Computed values

Q: What does HSE give for W5O12 (P213, cubic)?
A: The magnetic moment is 0.00 μ_B/atom.

Q: What does GGA-PBEsol give for Fe5CrC3 (P2/m, monoclinic)?
A: The highest magnetic moment on any atom is 1.52 μB, the μ_0M_s is 1.16 T, the magnitude of the spin polarization at the Fermi level is 29 % and the min(E_non-FM) − E_FM is 39 meV per magnetic atom.

Q: What does r²SCAN give for Mn3B (P42/n)?
A: The ΔE_f is -0.17 eV atom⁻¹.

Q: What does r²SCAN give for AlCoNiO4 (I-42d, tetragonal)?
A: The magnetic moment is 0.00 μ_B/atom.

Task: estimate the r²SCAN result for antiperovskite SnMn3N.
Answer: ρ_calc 7.24 g cm⁻³, atomisation energy per atom 3.88 eV atom⁻¹ and density of states at the Fermi level 0.317 per eV per atom

Task: estimate the r²SCAN result for CuSrS2O6 (P21, monoclinic).
Answer: computed minimum direct band gap 0.28 eV

Q: What does r²SCAN give for BaBiSnF7 (Pca21)?
A: The magnetic moment is 0.00 μ_B/atom.

Q: What does r²SCAN give for Co2O5S (C2/m, monoclinic)?
A: The average volume per atom is 11.1 Å^3/atom.

Task: estimate the r²SCAN result for the (114) surface of SrO2 (P1) (remark: may be polar).
Answer: γ_surf 0.48 J/m^2

Task: estimate the r²SCAN result for ordered Ge0.75Si0.25O2 (C2/m, monoclinic).
Answer: average volume per atom 8.9 Å^3/atom

Q: What does r2SCAN+rVV10 give for TiCuK2O4(100) (P-4n2, tetragonal)?
A: The γ_surf is 0.56 J/m^2.

Task: estimate the r2SCAN+rVV10 result for TaHfRb2Te6 (Fm-3m, cubic).
Answer: average volume per atom 34.3 Å^3/atom